Calculated properties

In experiments on CaMn2O4 (marokite, Pbcm), the density is 4.64 g/cm³ (measured specific gravity). With r2SCAN+U, we obtain for CaMn2O4 in Pbcn a ρ of 4.12 g/cm3.
With r2SCAN, from the optical spectrum, we obtain for La₃O₂Pb in I4/mmm a plasma frequency ωp of the free electrons of 3.08 eV.
As measured, CaF2 (Fm-3m) has an electronic permittivity of 2.06. With r2SCAN, we obtain for Ni2In-type CaF₂ in P6₃/mmc an optical permittivity ε_opt of 2.43.
When Al3Mn (phase not stated) is measured, the density is 3.896 g/cm³ (X-ray). With r2SCAN, we obtain for Al₃Mn in Pm3̄m a ρ of 3.81 g/cm3, an E_compound − E_competing phases of 30 meV atom⁻¹, a cohesion energy of 3.69 eV atom⁻¹ and an electronic DOS g(EF) of 0.41 per eV per atom.